First-principles data

crystal  symmetry  theory  unscreened plasma frequency [eV]  v_F,rms [×10⁵ m/s]  ρ_0 × λ [×10⁻¹⁶ Ω m²]  lowest plasma frequency ω_p [eV]  largest principal plasma frequency [eV]  ρ × λ (best axis) [×10⁻¹⁶ Ω m²]
Sc8MnAl2  Immm, #71  r2SCAN  2.10  2.26  27.1  1.52  2.41  19.1
Ti4CAs2  Pbam, #55  r2SCAN  1.88  1.87  29.0  1.62  2.23  20.9